| formula | case | theory | remark | a_iso(²⁷Al) [MHz] | ²⁷Al dipolar hyperfine coupling b (A∥ = a_iso + 2b) [MHz] |
|---|---|---|---|---|---|
| wurtzite aluminum nitride | C incorporated on the Al sublattice (C_Al), charge +2, spin 1/2, about Cs symmetry, nucleus: Al with 4 N at 1.89 to 1.90 Å, 4.61 Å from the atom with the most spin, mean of 2 alike | HSE06 | the isotropic part lacks core polarization | 4.51 | 1.16 |
| corundum (aluminium oxide) | Mg incorporated on the Al sublattice (Mg_Al), charge 0, spin 1/2, about C1 symmetry, nucleus: Al with 6 O at 1.85 to 1.95 Å, 1.94 Å from the atom with the most spin | DD-PBE0 on HSE06 geometries | the isotropic part lacks core polarization | -15.4 | 1.02 |